* gas-phase dissociation ScEt2(OH) → ScEt(OH) + C2H5: CCSD(T)//ωB97X-D3(BJ) (remark: not checked against measurements) BDE(0 K) 2.93 eV